Relaxed structures from a DFT study of GaMe3 adsorbed on hydroxylated monoclinic ZrO2(-111), with 2.3 terminal OH, 2.3 bridging OH and 2.3 H2O per nm²

They can include metastable forms and reference structures, such as a clean host or a free molecule. Learned potentials proposed many of the starting structures, and made any amorphous part.

A slab (C3GaH33O84Zr36), relaxed in r2SCAN+rVV10 with the first 54 atoms held:
157
Lattice="11.9703 0 0 -4.9808 11.1149 0 0 0 32" pbc="T T F"
H 5.86 0.413 5.001
H 0.212 4.119 5
H 6.529 7.819 5
H 2.756 1.686 5.136
H 9.077 5.382 5.142
H 3.428 9.094 5.138
O 3.111 2.58 5.241
H 2.304 3.185 5.204
O -2.541 6.278 5.242
H 8.622 6.88 5.203
O 3.781 9.988 5.242
H 2.974 10.592 5.203
O 6.649 0.411 5.551
O 0.999 4.117 5.552
O 7.317 7.815 5.551
H 7.423 2.475 5.791
H 1.771 6.178 5.792
H -3.879 9.885 5.791
O 7.936 3.178 6.227
O 2.284 6.881 6.227
O -3.366 10.587 6.227
O 10.723 0.509 6.805
O 5.073 4.215 6.805
O -0.578 7.92 6.805
O 4.259 0.51 6.94
O -1.391 4.214 6.941
O 4.928 7.92 6.941
Zr 9.599 2.321 7.351
Zr 3.822 2.596 7.441
Zr 3.949 6.026 7.35
Zr -1.828 6.301 7.441
Zr -1.702 9.731 7.35
Zr 4.492 10.006 7.441
O 8.315 0.715 7.514
O 2.665 4.42 7.515
O -2.986 8.125 7.513
Zr 6.312 0.16 7.612
O 1.773 2 7.566
Zr 0.662 3.865 7.612
O 8.094 5.705 7.568
Zr 6.982 7.569 7.612
O 2.442 9.41 7.565
Zr 0.514 0.441 7.912
Zr 6.833 4.146 7.912
Zr 1.183 7.851 7.912
O 5.869 2.146 8.228
O 0.219 5.851 8.228
O 6.539 9.556 8.228
O -0.573 2.288 8.497
O 5.747 5.994 8.497
O 0.096 9.698 8.497
O 8.567 3.174 8.825
O 2.917 6.88 8.825
O -2.733 10.584 8.825
O 3.778 2.91 9.496
O -1.869 6.624 9.49
O 4.45 10.322 9.486
O 6.677 0.217 9.883
O 1.033 3.908 9.88
O 7.35 7.61 9.877
O 0.221 0.338 10.049
O 6.542 4.042 10.05
O 0.885 7.746 10.053
Zr 5.508 2.05 10.4
Zr -0.128 5.751 10.398
Zr 6.194 9.452 10.396
O 4.24 0.456 10.616
O -1.408 4.159 10.585
O 4.915 7.869 10.617
Zr -0.257 2.353 10.655
Zr 6.06 6.059 10.665
Zr 0.412 9.767 10.678
Zr 8.598 3.578 10.835
Zr 2.937 7.272 10.838
Zr -2.709 10.968 10.849
O 9.744 1.743 10.876
O 4.092 5.442 10.861
O -1.548 9.138 10.892
Zr 8.475 0.146 11.064
Zr 2.824 3.859 11.091
Zr -2.829 7.551 11.079
O 1.784 1.866 11.437
O 8.099 5.577 11.44
O 2.459 9.284 11.42
O 7.315 2.014 11.632
O 1.666 5.707 11.61
O -3.985 9.409 11.603
O 4.562 2.962 12.002
O -1.132 6.594 12
O 5.219 10.373 11.977
O -0.219 2.822 12.681
O 6.09 6.468 12.694
O 0.456 10.225 12.699
O 8.943 3.653 12.979
O 3.304 7.35 12.98
O -2.359 11.045 13.006
O 8.126 0.06 13.227
O -3.179 7.474 13.249
O 2.459 3.78 13.251
Zr 1.513 1.771 13.561
Zr 7.835 5.486 13.583
O 0.861 7.618 13.629
Zr 2.183 9.163 13.561
O 0.227 0.211 13.78
Zr 7.688 2.057 13.787
Zr 2.048 5.791 13.845
O 6.582 3.911 13.89
Zr -3.617 9.465 13.854
Zr -1.112 7.041 14.037
O 6.355 8.902 14.026
Zr 5.19 10.729 14.017
O 5.734 1.475 14.111
Zr 4.532 3.332 14.061
Zr -1.258 3.614 14.176
O 0.097 5.196 14.211
Zr 5.049 7.311 14.184
Zr -0.59 11.014 14.22
O 9.666 1.726 14.538
O 4.103 5.369 14.494
O -1.566 9.104 14.507
O 3.261 1.727 14.647
O -2.379 5.406 14.693
O 3.945 9.136 14.678
O 1.076 9.962 15.246
O 0.315 2.562 15.281
O 6.722 6.419 15.284
O 2.073 6.575 15.789
H 7.243 7.085 15.758
H 0.828 3.038 15.95
O -3.888 9.44 15.928
H 1.596 10.401 15.926
O 7.391 2.113 16.044
H 11.272 0.711 16.176
H 6.521 2.606 16.248
O 5.131 3.333 16.238
H 0.626 6.965 16.169
O -0.336 7.305 16.164
H -0.236 8.267 16.217
H 6.773 10.334 16.249
O 5.951 10.916 16.18
H 5.344 4.259 16.417
H 2.638 6.151 16.441
H 4.966 0.573 16.549
H -3.097 9.449 16.475
H 2.289 3.902 16.643
H 3.179 0.358 16.73
H 8.075 2.357 16.673
C 4.113 0.619 17.237
C 2.37 3.509 17.664
Ga 4.097 2.536 17.818
H 1.52 2.849 17.861
H -0.673 11.009 18.03
H 2.283 4.361 18.343
H 6.294 2.483 19.182
C 5.334 2.996 19.288
H 5.531 4.071 19.331
H 4.921 2.707 20.258

A slab (C3GaH33O84Zr36), relaxed in r2SCAN+rVV10 with the first 54 atoms held:
157
Lattice="11.9703 0 0 -4.9808 11.1149 0 0 0 32" pbc="T T F"
H 5.86 0.413 5.001
H 0.212 4.119 5
H 6.529 7.819 5
H 2.756 1.686 5.136
H 9.077 5.382 5.142
H 3.428 9.094 5.138
O 3.111 2.58 5.241
H 2.304 3.185 5.204
O -2.541 6.278 5.242
H 8.622 6.88 5.203
O 3.781 9.988 5.242
H 2.974 10.592 5.203
O 6.649 0.411 5.551
O 0.999 4.117 5.552
O 7.317 7.815 5.551
H 7.423 2.475 5.791
H 1.771 6.178 5.792
H -3.879 9.885 5.791
O 7.936 3.178 6.227
O 2.284 6.881 6.227
O -3.366 10.587 6.227
O 10.723 0.509 6.805
O 5.073 4.215 6.805
O -0.578 7.92 6.805
O 4.259 0.51 6.94
O -1.391 4.214 6.941
O 4.928 7.92 6.941
Zr 9.599 2.321 7.351
Zr 3.822 2.596 7.441
Zr 3.949 6.026 7.35
Zr -1.828 6.301 7.441
Zr -1.702 9.731 7.35
Zr 4.492 10.006 7.441
O 8.315 0.715 7.514
O 2.665 4.42 7.515
O -2.986 8.125 7.513
Zr 6.312 0.16 7.612
O 1.773 2 7.566
Zr 0.662 3.865 7.612
O 8.094 5.705 7.568
Zr 6.982 7.569 7.612
O 2.442 9.41 7.565
Zr 0.514 0.441 7.912
Zr 6.833 4.146 7.912
Zr 1.183 7.851 7.912
O 5.869 2.146 8.228
O 0.219 5.851 8.228
O 6.539 9.556 8.228
O -0.573 2.288 8.497
O 5.747 5.994 8.497
O 0.096 9.698 8.497
O 8.567 3.174 8.825
O 2.917 6.88 8.825
O -2.733 10.584 8.825
O 3.78 2.916 9.495
O -1.867 6.63 9.489
O 4.452 10.328 9.485
O 6.678 0.219 9.882
O 1.034 3.909 9.881
O 7.352 7.613 9.875
O 0.22 0.34 10.05
O 6.542 4.043 10.051
O 0.885 7.747 10.052
Zr 5.509 2.049 10.398
Zr -0.128 5.753 10.397
Zr 6.196 9.452 10.394
O 4.239 0.454 10.601
O -1.409 4.16 10.578
O 4.912 7.869 10.601
Zr -0.258 2.356 10.659
Zr 6.061 6.062 10.665
Zr 0.411 9.769 10.678
Zr 8.599 3.583 10.834
Zr 2.938 7.274 10.836
O 9.746 1.744 10.885
O 4.098 5.44 10.877
O -1.544 9.141 10.901
Zr -2.709 10.972 10.85
Zr 8.475 0.147 11.063
Zr 2.823 3.857 11.09
Zr -2.829 7.555 11.079
O 1.781 1.869 11.438
O 8.102 5.582 11.436
O 2.456 9.286 11.416
O 7.317 2.016 11.629
O 1.668 5.708 11.607
O -3.984 9.413 11.602
O 4.547 2.929 12.003
O -1.134 6.592 11.997
O 5.214 10.359 11.977
O -0.215 2.839 12.686
O 6.105 6.512 12.685
O 0.468 10.256 12.702
O 8.955 3.664 12.98
O 3.31 7.362 12.976
O -2.348 11.056 13.007
O 8.122 0.065 13.223
O -3.175 7.485 13.25
O 2.463 3.785 13.251
Zr 1.519 1.778 13.563
Zr 7.838 5.493 13.577
O 0.864 7.622 13.609
Zr 2.191 9.169 13.557
O 0.228 0.22 13.752
Zr 7.697 2.073 13.773
O 6.555 3.927 13.772
Zr 2.049 5.798 13.837
Zr -3.609 9.478 13.857
Zr -1.109 7.047 14.031
Zr 5.195 10.738 14.012
Zr 4.539 3.345 14.054
O 6.369 8.91 14.062
O 5.772 1.487 14.192
Zr -1.258 3.62 14.186
O 0.103 5.199 14.216
Zr 5.054 7.324 14.179
Zr -0.58 11.023 14.227
O 9.675 1.704 14.511
O 4.103 5.381 14.48
O -1.558 9.115 14.503
O 3.273 1.732 14.65
O -2.372 5.422 14.682
O 3.946 9.144 14.679
O 1.064 9.929 15.245
O 0.314 2.558 15.286
O 6.705 6.387 15.281
O 2.081 6.593 15.78
H 7.235 7.011 15.796
O -3.848 9.548 15.931
O 7.604 2.708 15.954
H 0.827 3.027 15.959
H 1.55 10.268 16.001
H 11.271 0.759 16.15
H 6.653 2.986 16.205
O 5.173 3.454 16.219
H 0.63 6.976 16.16
O -0.331 7.318 16.155
H -0.225 8.281 16.184
H 6.793 10.394 16.25
O 5.96 10.96 16.174
H 5.276 4.405 16.359
H 2.641 6.164 16.432
H 5.113 0.719 16.504
H -3.059 9.536 16.479
H 2.319 3.886 16.624
H 8.049 2.272 16.685
H 3.358 0.389 16.777
C 4.3 0.704 17.238
C 2.413 3.5 17.646
Ga 4.19 2.621 17.811
H 1.603 2.788 17.834
H -0.41 11.109 18.023
H 2.269 4.344 18.325
H 6.386 2.699 19.182
C 5.399 3.159 19.278
H 5.538 4.242 19.307
H 4.999 2.858 20.25

A slab (C3GaH33O84Zr36), relaxed in r2SCAN+rVV10 with the first 54 atoms held:
157
Lattice="11.9703 0 0 -4.9808 11.1149 0 0 0 32" pbc="T T F"
H 5.86 0.413 5.001
H 0.212 4.119 5
H 6.529 7.819 5
H 2.756 1.686 5.136
H 9.077 5.382 5.142
H 3.428 9.094 5.138
O 3.111 2.58 5.241
H 2.304 3.185 5.204
O -2.541 6.278 5.242
H 8.622 6.88 5.203
O 3.781 9.988 5.242
H 2.974 10.592 5.203
O 6.649 0.411 5.551
O 0.999 4.117 5.552
O 7.317 7.815 5.551
H 7.423 2.475 5.791
H 1.771 6.178 5.792
H -3.879 9.885 5.791
O 7.936 3.178 6.227
O 2.284 6.881 6.227
O -3.366 10.587 6.227
O 10.723 0.509 6.805
O 5.073 4.215 6.805
O -0.578 7.92 6.805
O 4.259 0.51 6.94
O -1.391 4.214 6.941
O 4.928 7.92 6.941
Zr 9.599 2.321 7.351
Zr 3.822 2.596 7.441
Zr 3.949 6.026 7.35
Zr -1.828 6.301 7.441
Zr -1.702 9.731 7.35
Zr 4.492 10.006 7.441
O 8.315 0.715 7.514
O 2.665 4.42 7.515
O -2.986 8.125 7.513
Zr 6.312 0.16 7.612
O 1.773 2 7.566
Zr 0.662 3.865 7.612
O 8.094 5.705 7.568
Zr 6.982 7.569 7.612
O 2.442 9.41 7.565
Zr 0.514 0.441 7.912
Zr 6.833 4.146 7.912
Zr 1.183 7.851 7.912
O 5.869 2.146 8.228
O 0.219 5.851 8.228
O 6.539 9.556 8.228
O -0.573 2.288 8.497
O 5.747 5.994 8.497
O 0.096 9.698 8.497
O 8.567 3.174 8.825
O 2.917 6.88 8.825
O -2.733 10.584 8.825
O 3.773 2.893 9.492
O -1.877 6.601 9.498
O 4.44 10.306 9.491
O 6.674 0.198 9.876
O 1.024 3.913 9.887
O 7.347 7.606 9.882
O 0.218 0.335 10.049
O 6.539 4.039 10.048
O 0.893 7.743 10.05
Zr 5.521 2.039 10.4
Zr -0.145 5.752 10.407
Zr 6.19 9.456 10.399
O -1.406 4.16 10.649
O 4.918 7.868 10.643
O 4.249 0.457 10.655
Zr -0.26 2.351 10.673
Zr 6.064 6.05 10.657
Zr 0.413 9.756 10.661
O 9.738 1.735 10.848
Zr 8.589 3.553 10.85
O 4.08 5.442 10.838
Zr 2.945 7.274 10.836
O -1.56 9.142 10.841
Zr -2.713 10.963 10.843
Zr 8.47 0.147 11.077
Zr 2.826 3.847 11.069
Zr -2.824 7.558 11.089
O 1.785 1.859 11.436
O 8.105 5.562 11.448
O 2.454 9.274 11.446
O 7.309 1.996 11.609
O 1.662 5.709 11.636
O -3.988 9.408 11.605
O 4.566 2.995 11.984
O -1.076 6.688 12.004
O 5.227 10.402 11.979
O -0.248 2.727 12.709
O 6.053 6.402 12.686
O 0.42 10.111 12.693
O 8.918 3.602 13.012
O 3.264 7.327 12.985
O -2.381 11.019 12.996
O 8.111 0.043 13.239
O 2.469 3.746 13.232
O -3.189 7.464 13.238
Zr 1.505 1.739 13.571
Zr 7.817 5.46 13.575
Zr 2.168 9.169 13.594
Zr 2.026 5.739 13.795
O 0.24 0.176 13.886
Zr 7.676 2.028 13.87
O 6.556 3.9 13.916
O 6.326 8.873 13.947
Zr -3.63 9.436 13.867
O 5.665 1.476 13.967
Zr 4.514 3.299 14.032
O 0.925 7.593 13.959
Zr 5.182 10.714 14.029
O 0.059 5.157 14.057
Zr -1.132 7.018 14.081
Zr -1.275 3.576 14.219
Zr 5.046 7.295 14.162
Zr -0.601 10.992 14.17
O 9.728 1.664 14.534
O -1.579 9.097 14.549
O -2.387 5.408 14.631
O 4.006 5.396 14.568
O 3.262 1.688 14.69
O 3.926 9.094 14.695
O 0.435 2.625 15.261
O 6.711 6.427 15.267
O 1.082 10.151 15.268
H 7.22 7.133 15.705
H 1.597 10.844 15.715
H 0.963 3.205 15.823
O 7.345 1.823 15.93
O -3.994 9.19 15.913
O 1.678 5.663 16.039
O 5.217 3.323 16.232
H 0.808 6.148 16.245
O -0.591 6.913 16.249
O 5.881 10.722 16.223
H 6.037 2.734 16.27
H 6.69 10.118 16.269
H 11.201 0.503 16.355
H 5.552 4.222 16.361
H 8.13 1.871 16.487
H -0.359 7.818 16.497
H -3.253 9.118 16.522
H -1.031 3.747 16.701
H 9.186 4.186 16.724
H 2.331 5.866 16.716
C -1.854 4.169 17.296
H 8.311 7.163 17.741
Ga -1.351 5.994 17.944
H 9.997 3.474 18.132
C -2.823 7.211 18.442
H -2.485 8.251 18.506
H 0.986 5.214 18.795
H 0.849 6.977 18.925
C 0.305 6.034 19.042
H 8.756 6.952 19.429
H 0.068 5.941 20.105

A slab (C3GaH33O84Zr36), relaxed in r2SCAN+rVV10 with the first 54 atoms held:
157
Lattice="11.9703 0 0 -4.9808 11.1149 0 0 0 32" pbc="T T F"
H 5.86 0.413 5.001
H 0.212 4.119 5
H 6.529 7.819 5
H 2.756 1.686 5.136
H 9.077 5.382 5.142
H 3.428 9.094 5.138
O 3.111 2.58 5.241
H 2.304 3.185 5.204
O -2.541 6.278 5.242
H 8.622 6.88 5.203
O 3.781 9.988 5.242
H 2.974 10.592 5.203
O 6.649 0.411 5.551
O 0.999 4.117 5.552
O 7.317 7.815 5.551
H 7.423 2.475 5.791
H 1.771 6.178 5.792
H -3.879 9.885 5.791
O 7.936 3.178 6.227
O 2.284 6.881 6.227
O -3.366 10.587 6.227
O 10.723 0.509 6.805
O 5.073 4.215 6.805
O -0.578 7.92 6.805
O 4.259 0.51 6.94
O -1.391 4.214 6.941
O 4.928 7.92 6.941
Zr 9.599 2.321 7.351
Zr 3.822 2.596 7.441
Zr 3.949 6.026 7.35
Zr -1.828 6.301 7.441
Zr -1.702 9.731 7.35
Zr 4.492 10.006 7.441
O 8.315 0.715 7.514
O 2.665 4.42 7.515
O -2.986 8.125 7.513
Zr 6.312 0.16 7.612
O 1.773 2 7.566
Zr 0.662 3.865 7.612
O 8.094 5.705 7.568
Zr 6.982 7.569 7.612
O 2.442 9.41 7.565
Zr 0.514 0.441 7.912
Zr 6.833 4.146 7.912
Zr 1.183 7.851 7.912
O 5.869 2.146 8.228
O 0.219 5.851 8.228
O 6.539 9.556 8.228
O -0.573 2.288 8.497
O 5.747 5.994 8.497
O 0.096 9.698 8.497
O 8.567 3.174 8.825
O 2.917 6.88 8.825
O -2.733 10.584 8.825
O 3.77 2.893 9.492
O -1.878 6.599 9.494
O 4.442 10.303 9.493
O 6.674 0.195 9.877
O 1.024 3.905 9.88
O 7.343 7.609 9.88
O 0.221 0.332 10.048
O 6.54 4.042 10.048
O 0.891 7.744 10.048
Zr 5.516 2.042 10.399
Zr -0.133 5.748 10.401
Zr 6.188 9.452 10.399
O 4.25 0.455 10.66
Zr -0.256 2.344 10.659
O -1.402 4.163 10.656
Zr 6.061 6.054 10.671
O 4.918 7.867 10.653
Zr 0.413 9.753 10.66
O 9.737 1.734 10.838
Zr 8.587 3.557 10.842
O 4.087 5.44 10.845
Zr 2.942 7.261 10.848
O -1.565 9.145 10.837
Zr -2.712 10.963 10.846
Zr 8.471 0.15 11.073
Zr 2.821 3.853 11.076
Zr -2.83 7.56 11.076
O 1.79 1.855 11.445
O 8.105 5.567 11.445
O 2.456 9.267 11.447
O 7.309 1.998 11.602
O 1.663 5.707 11.617
O -3.992 9.405 11.614
O 4.564 2.998 11.98
O -1.078 6.712 11.984
O 5.236 10.403 11.986
O -0.248 2.698 12.685
O 6.065 6.421 12.706
O 0.416 10.095 12.697
O 8.913 3.603 12.994
O 3.273 7.323 13.018
O -2.38 11.011 13.005
O 8.112 0.05 13.226
O 2.462 3.741 13.232
O -3.181 7.456 13.238
Zr 1.504 1.749 13.584
Zr 7.82 5.452 13.58
Zr 2.172 9.163 13.585
O 0.248 0.186 13.899
O 5.661 1.461 13.948
Zr 7.669 2.026 13.856
O 6.56 3.887 13.905
O 0.016 5.17 13.942
Zr 2.024 5.725 13.863
Zr -3.625 9.43 13.87
Zr 4.511 3.297 14.026
Zr -1.132 7.003 14.03
O 0.927 7.594 13.97
O 6.335 8.878 14.003
Zr 5.185 10.723 14.026
Zr -1.272 3.579 14.155
Zr 5.05 7.289 14.211
Zr -0.601 10.984 14.17
O 9.717 1.675 14.546
O 4.065 5.368 14.537
O -1.574 9.08 14.563
O 3.261 1.682 14.696
O -2.386 5.386 14.678
O 3.918 9.133 14.695
O 0.397 2.718 15.268
O 6.753 6.383 15.261
O 1.099 10.153 15.292
H 0.912 3.431 15.691
H 1.599 10.898 15.676
H 7.255 7.052 15.751
O 7.307 1.789 15.912
O 1.661 5.384 15.919
O -3.946 9.234 15.941
O 5.218 3.334 16.231
O -0.477 6.9 16.235
O 5.951 10.781 16.22
H 11.275 0.57 16.285
H 6.025 2.727 16.266
H 5.576 4.229 16.318
H 0.331 6.299 16.265
H 6.769 10.185 16.255
H 8.071 1.756 16.496
H 2.435 5.354 16.488
H -0.136 7.775 16.462
H -3.149 9.243 16.479
H 4.056 6.914 16.561
H 5.258 8.256 16.781
C 4.475 7.658 17.252
H 8.996 0.043 17.558
Ga 3.026 8.824 17.911
H 7.307 0.166 18.143
H 4.936 7.077 18.056
C 3.267 10.736 18.227
H 1.243 6.952 18.331
H 0.513 8.57 18.463
C 1.413 7.98 18.648
H 3.63 10.861 19.253
H 1.547 7.967 19.736
